DFT results

crystal, method, remark, result
Ni3Sn4 (100)/Ta2GaC (0001), r2SCAN+rVV10, -, interface separation energy 4.01 J m⁻²; d_min (film–substrate) 2.50 Å; Φ(Ni3Sn4) − Φ(Ta2GaC) -0.675 eV
ZnO (0001)A on SnS2 (0001), r2SCAN+rVV10 with HSE06 band edges, -, VBM of ZnO relative to SnS2 -0.912 eV; CBM of ZnO relative to SnS2 -0.673 eV
"Si/Si0.96875Ge0.03125 heterojunction, coherently strained to (001)-oriented Ge", HSE06 with spin–orbit coupling, -, CBM of Si0.96875Ge0.03125 relative to Si 0.0216 eV; VBM of Si relative to Si0.96875Ge0.03125 -0.0302 eV; calculated bandgap of Si 0.469 eV; calculated bandgap of Si0.96875Ge0.03125 0.460 eV
PaAs (100) on an InGaAs2 (001) [zincblende (100)] substrate, r2SCAN+rVV10 with HSE06 band edges, this method failed a lab check: a barrier's change between two metals on one substrate, Schottky barrier to the conduction band -0.0824 eV; Schottky barrier to the valence band 0.641 eV
"Fm-3m Pt(111) on R-3m RbNdO2(10-14), fit 3", r2SCAN+rVV10 with HSE06 band edges, this method failed a lab check: a barrier's change between two metals on one substrate; 4f levels left out, Schottky barrier to the conduction band 3.39 eV; Schottky barrier to the valence band 1.40 eV
LaMg (100)/CoAsS (010), r2SCAN+rVV10, this method failed a lab check: work of separation, interface separation energy 2.56 J m⁻²
Ba2Bi2O5 (10-1)/PbSe (111), r2SCAN+rVV10, -, interface separation energy 0.676 J m⁻²; d_min (film–substrate) 2.33 Å; interface dipole potential step ΔV -1.63 eV
TiAl (110) on a NaInS2 (10-14) substrate, r2SCAN+rVV10 with HSE06 band edges, this method failed a lab check: a barrier's change between two metals on one substrate, Schottky barrier to the conduction band 0.170 eV; Schottky barrier to the valence band 2.63 eV